Simulation summary

## isolated slab with 7 metal-atom layers built from bulk ferroelectric Pca21 Hf$_{0.5}$Zr$_{0.5}$O$_2$ in the (010) orientation, [001] polar axis, Hf and Zr on alternating atomic planes, pristine surfaces
HSE06 on r²SCAN+rVV10 geometries results
remark: not checked against measurements; the k-mesh can miss a band edge
electron affinity χ referenced to the bulk CBM on the side with the higher vacuum level: 2.82 eV
electron affinity E$_{vac}$ − E$_C$ (bulk E$_C$, lower of the two faces' vacuum levels): 2.75 eV